First-principles data

orthorhombic InGaPAs (Pmm2) was studied in hybrid DFT (HSE06), where its calculated minimum direct energy gap equals 1.112 eV.
Within HISS+SOC, the (11-20) surface of Th2N2S (P-3m1) (4.0 Å film) is found to have a calculated minimum direct energy gap of 2.697 eV.
CsKC2 (Pnma) was studied in rev-vdW-DF2, where its calculated minimum direct energy gap equals 3.396 eV.
Within hybrid DFT (HSE06), a (010)-oriented orthorhombic Ga2Al3P4As surface (Imm2) (film thickness 7.8 Å) is found to have a calculated minimum direct energy gap of 2.499 eV.
Within DFT-PBEsol, a (100)-oriented tetragonal Fr2RbNbTe4 surface (I-42m) (film thickness 9.2 Å) (remark: doubtful: the cells may differ in a second way, such as a distortion that only some of them made, so their differences needn't come from the stated change) is found to have a calculated minimum direct energy gap of 1.212 eV.
Within DFT (LDA), a (110)-oriented monoclinic Li2CaI4 surface (C2/m) (film thickness 4.3 Å) is found to have a calculated minimum direct energy gap of 3.632 eV.
The (100) surface of CaZrV2O8 (I-4m2) (10.5 Å film) was studied in HISS+SOC, where its calculated minimum direct energy gap equals 4.872 eV.
Within evGW0@r2SCAN, a two-dimensional (2D) nanosheet of hexagonal Ga2TeS (P6_3mc) (1L) is found to have a calculated minimum direct energy gap of 2.701 eV.